chalcopyrite CdGeP2 in I-42d by HLE17 => median optical transition energy 4.261 eV
K2SrPbGe2O7 in P3 by LAK => median optical transition energy 8.441 eV
monoclinic SrBiO3 by r²SCAN => median optical transition energy 4.171 eV
AuAlS2 in R3m by HSE06+BSE => median optical transition energy 5.176 eV
Pb2ZnWO6 in I4/m by r²SCAN => median optical transition energy 6.026 eV
CaPbC2O6 in R-3 by PBEsol => median optical transition energy 7.514 eV, harmonic mean of the directional hole effective masses 2.804 m_e
Cd3GeS3Te in Amm2, on the lattice of Cd3SnS3Te by r²SCAN => median optical transition energy 3.463 eV
Mg2Ga2O5 in P63/mmc by TASK => median optical transition energy 12.12 eV